{"compound": "rhombohedral HfHSeI", "space_group": "R3m, rhombohedral", "method": "r2SCAN+rVV10", "layer thickness between outermost nuclei [Å]": 3.79, "layer strain when freed [%]": 0.0, "layer spacing in the crystal [Å]": 7.07, "shortest contact between layers [Å]": 3.91}
{"compound": "trigonal vanadous chloride", "space_group": "P-3m1, trigonal", "method": "r2SCAN+U+rVV10", "layer thickness between outermost nuclei [Å]": 2.79, "layer strain when freed [%]": 0.0, "layer spacing in the crystal [Å]": 5.80, "shortest contact between layers [Å]": 3.64}
{"compound": "orthorhombic GaPd2Ba6", "space_group": "Fmmm, orthorhombic", "method": "r2SCAN+rVV10", "layer thickness between outermost nuclei [Å]": 3.80, "layer spacing in the crystal [Å]": 7.65, "shortest contact between layers [Å]": 4.76}
{"compound": "trigonal GeSiTe3", "space_group": "P-31m, trigonal", "method": "r2SCAN+rVV10", "layer thickness between outermost nuclei [Å]": 3.75, "layer strain when freed [%]": -0.2, "layer spacing in the crystal [Å]": 7.08, "shortest contact between layers [Å]": 3.91}
{"compound": "triclinic CoSb2O3Cl2", "space_group": "P-1, triclinic", "method": "r2SCAN+U+rVV10", "layer thickness between outermost nuclei [Å]": 5.48, "layer spacing in the crystal [Å]": 7.23, "shortest contact between layers [Å]": 3.58}
{"compound": "monoclinic RhBrCl2", "space_group": "C2/m, monoclinic", "method": "r2SCAN+rVV10", "layer thickness between outermost nuclei [Å]": 2.80, "layer spacing in the crystal [Å]": 5.77, "shortest contact between layers [Å]": 3.62}
{"compound": "BiSbTe2S", "space_group": "R3m", "method": "r2SCAN+rVV10", "layer thickness between outermost nuclei [Å]": 6.94, "layer strain when freed [%]": -0.3, "layer spacing in the crystal [Å]": 10.10, "shortest contact between layers [Å]": 4.00}
{"compound": "monoclinic PtMgF6", "space_group": "C2/m, monoclinic", "method": "r2SCAN+rVV10", "layer thickness between outermost nuclei [Å]": 2.51, "layer spacing in the crystal [Å]": 4.09, "shortest contact between layers [Å]": 2.84}
{"compound": "monoclinic NiTeO4", "space_group": "P2/m, monoclinic", "method": "r2SCAN+U+rVV10", "layer thickness between outermost nuclei [Å]": 2.13, "layer spacing in the crystal [Å]": 4.40, "shortest contact between layers [Å]": 2.99}
{"compound": "monoclinic TiZrTe4", "space_group": "C2/m, monoclinic", "method": "r2SCAN+rVV10", "layer thickness between outermost nuclei [Å]": 3.53, "layer spacing in the crystal [Å]": 6.67, "shortest contact between layers [Å]": 3.84}
{"compound": "Y3AlC3", "space_group": "Pmma", "method": "r2SCAN+rVV10", "layer thickness between outermost nuclei [Å]": 9.89, "layer spacing in the crystal [Å]": 9.96, "shortest contact between layers [Å]": 3.27}
{"compound": "monoclinic C8H6CuN3", "space_group": "P21/c, monoclinic", "method": "r2SCAN+rVV10", "layer thickness between outermost nuclei [Å]": 9.17, "layer spacing in the crystal [Å]": 6.29, "shortest contact between layers [Å]": 2.53}